Calculated properties

compound & space group & case & functional & remark & density of states within about 0.4 eV of the Fermi level [states/eV per atom] \\
\hline
TaNbV2N4 & P-6m2 & - & GGA-PBEsol & - & 0.329 \\
Ga$_2$ScY$_2$ & #127 & Lu$_{Y}$ defect, 1/12 substitution & GGA-PBEsol & - & 1.023 \\
SnNiMg$_{14}$ & #187 & V$_{Mg}^{×}$ defect (next to 10 Mg and 2 Sn), 32-atom host supercell & HISS & - & 0.310 \\
rock-salt indium monoselenide & #225 & - & AM05 & - & 0.444 \\
ordered Hf$_{0.75}$Zr$_{0.25}$Se$_{0.75}$Te$_{1.25}$ & #156 & Hf$_{i}^{×}$ defect, 48-atom host supercell & OFR2 & - & 0.315 \\
Pt$_2$Nb$_3$W$_3$ & #115 & - & GGA-PBEsol & - & 1.035 \\
AgPd$_2$Y$_4$ & #166 & In$_{Pd}$ defect, 1/8 substitution & r2SCAN+rVV10 & - & 0.722 \\
Ba2PdZn4Ge3 & C222 & Ga substituting for Zn (site 3 of 3), 1 in 12 & GGA-PBEsol & - & 0.309 \\
Sn$_5$La$_8$Te & #82 & - & r2SCAN+SOC & - & 0.755 \\
GaCuSr$_2$ & #160 & - & optPBE-vdW & - & 0.819 \\
Ta4Cu3 & P6/mmm & - & HSEsol & - & 0.585 \\
Ba2Zn4InGe3 & P-4m2 & Cd substituting for In, 1 in 4 & r2SCAN+D3(BJ)-ATM+SOC & - & 0.277 \\
Hf$_3$S$_4$Te$_2$ & #156 & V$_{Hf}^{×}$ defect (site 1 of 3), 36-atom host supercell & rev-vdW-DF2 & doubtful: the cell, or its vacuum, may be too small for this result & 0.203 \\
AlGa$_2$ZnBa & #119 & - & r2SCAN+D3(BJ)+SOC & - & 0.317 \\
YbOs2 & P63/mmc & neutral Os vacancy (12-fold site), 36-atom cell & GGA-PBEsol & - & 3.034 \\
Zr$_2$Hf$_3$CN$_4$ & #160 & V$_{Hf}^{×}$ defect (site 2 of 3), 30-atom host supercell & MS0 & - & 0.229 \\